{"formula": "LaOS(201) (Cmce)/AgCl(110) (Fm-3m) heterojunction", "xc": "r²SCAN+rVV10 with HSE06 band edges", "valence offset (film less substrate) [eV]": 1.35, "conduction offset (film less substrate) [eV]": 1.50}
{"formula": "P-4m2 AlInAs2(100) [zincblende (110)] on Fm-3m GeTe(100), fit 4", "xc": "r²SCAN+rVV10 with HSE06 band edges", "valence offset (film less substrate) [eV]": -0.703, "conduction offset (film less substrate) [eV]": 0.413}
{"formula": "Te(10-10) (P3121)/InSe(0001) (P63/mmc) heterojunction", "xc": "r²SCAN+rVV10 with HSE06 band edges", "valence offset (film less substrate) [eV]": 0.922, "conduction offset (film less substrate) [eV]": 0.212}
{"formula": "Fm-3m HfO2(110) on R-3c NdAlO3(01-12)", "xc": "r²SCAN+rVV10 with HSE06 band edges", "remark": "4f levels left out", "valence offset (film less substrate) [eV]": -0.762, "conduction offset (film less substrate) [eV]": -1.01}
{"formula": "P42/mnm TiO2(110) on I4/mmm Ba2ZrO4(110), fit 2", "xc": "r²SCAN+rVV10 with HSE06 band edges", "valence offset (film less substrate) [eV]": -0.144, "conduction offset (film less substrate) [eV]": -1.38}
{"formula": "InGaO3(10-12) (P63/mmc)/Si(111) (Fd-3m) heterojunction, lattice match 2", "xc": "r²SCAN+rVV10 with HSE06 band edges", "valence offset (film less substrate) [eV]": -3.03, "conduction offset (film less substrate) [eV]": -0.849}
{"formula": "PdS2(001) (Pbca)/BaZnF4(010) (Cmc21) heterojunction", "xc": "r²SCAN+rVV10 with HSE06 band edges", "valence offset (film less substrate) [eV]": 3.83, "conduction offset (film less substrate) [eV]": -2.43}
{"formula": "C2/m NiPS3(001) on P63/mmc MoSe2(0001)", "xc": "r²SCAN+rVV10 with HSE06 band edges", "valence offset (film less substrate) [eV]": -1.48, "conduction offset (film less substrate) [eV]": 0.110}
{"formula": "I41/amd TbAsO4(110) on P-31m CaSb2O6(11-20)", "xc": "r²SCAN+rVV10 with HSE06 band edges", "remark": "4f levels left out", "valence offset (film less substrate) [eV]": 0.560, "conduction offset (film less substrate) [eV]": 1.76}
{"formula": "Sb2Se3(100) (Pnma)/Sb2S3(100) (Pnma) heterojunction", "xc": "r²SCAN+rVV10 with HSE06 band edges", "valence offset (film less substrate) [eV]": 0.245, "conduction offset (film less substrate) [eV]": -0.199}
{"formula": "InNbO4(010) (P2/c)/BaCl2(001) (Pnma) heterojunction", "xc": "r²SCAN+rVV10 with HSE06 band edges", "valence offset (film less substrate) [eV]": -0.166, "conduction offset (film less substrate) [eV]": -1.55}
{"formula": "Si2N2O(110) (Cmc21)/ZrO2(100) (P42/nmc) heterojunction, lattice match 2", "xc": "r²SCAN+rVV10 with HSE06 band edges", "valence offset (film less substrate) [eV]": 1.14, "conduction offset (film less substrate) [eV]": 2.10}
{"formula": "Imma MgB7(011) on P21/c TaON(100)", "xc": "r²SCAN+rVV10 with HSE06 band edges", "valence offset (film less substrate) [eV]": 1.83, "conduction offset (film less substrate) [eV]": 0.905}
{"formula": "MgBr2(0001) (P-3m1)/SnO2(101) (P42/mnm) heterojunction, lattice match 4", "xc": "r²SCAN+rVV10 with HSE06 band edges", "valence offset (film less substrate) [eV]": 0.606, "conduction offset (film less substrate) [eV]": 3.21}
{"formula": "CaZrO3(001) (Pnma)/CaP(10-10) (P-62m) heterojunction", "xc": "r²SCAN+rVV10 with HSE06 band edges", "valence offset (film less substrate) [eV]": -3.36, "conduction offset (film less substrate) [eV]": 1.24}
{"formula": "InSb(100) (F-43m)/La2O3(0001) (P-3m1) heterojunction", "xc": "r²SCAN+rVV10 with HSE06 band edges", "valence offset (film less substrate) [eV]": 2.78, "conduction offset (film less substrate) [eV]": -2.41}
{"formula": "Pnma BaCl2(001) on P63/mmc MoTe2(0001)", "xc": "r²SCAN+rVV10 with HSE06 band edges", "valence offset (film less substrate) [eV]": -2.01, "conduction offset (film less substrate) [eV]": 3.03}
{"formula": "CdP2(100) (Pna21)/Sr3V2O8(01-15) (R-3m) heterojunction, lattice match 2", "xc": "r²SCAN+rVV10 with HSE06 band edges", "valence offset (film less substrate) [eV]": 3.24, "conduction offset (film less substrate) [eV]": 0.121}
{"formula": "P-43m Cu3VSe4(110) on F-43m GaP(110)", "xc": "r²SCAN+rVV10 with HSE06 band edges", "valence offset (film less substrate) [eV]": 0.279, "conduction offset (film less substrate) [eV]": -0.237}
{"formula": "Fm-3m PbTe(100) on P21/c ZrO2(11-1)", "xc": "r²SCAN+rVV10 with HSE06 band edges", "valence offset (film less substrate) [eV]": 2.99, "conduction offset (film less substrate) [eV]": -1.82}
{"formula": "Na2HgO2(001) (I4/mmm)/BN(0001) (P63/mmc) heterojunction", "xc": "r²SCAN+rVV10 with HSE06 band edges", "valence offset (film less substrate) [eV]": 2.15, "conduction offset (film less substrate) [eV]": -0.578}
{"formula": "FeP2(101) (Pnnm)/InP(100) (F-43m) heterojunction", "xc": "r²SCAN+rVV10 with HSE06 band edges", "valence offset (film less substrate) [eV]": -0.0327, "conduction offset (film less substrate) [eV]": 0.200}
{"formula": "SrSiO3(11-1) (C2/c)/Gd2Sn2O7(110) (Fd-3m) heterojunction", "xc": "r²SCAN+rVV10 with HSE06 band edges", "remark": "4f levels left out", "valence offset (film less substrate) [eV]": -1.18, "conduction offset (film less substrate) [eV]": 0.727}
{"formula": "C2/c SrAl4O7(100) on P4/nmm AgLaOS(001)", "xc": "r²SCAN+rVV10 with HSE06 band edges", "valence offset (film less substrate) [eV]": -2.61, "conduction offset (film less substrate) [eV]": 0.584}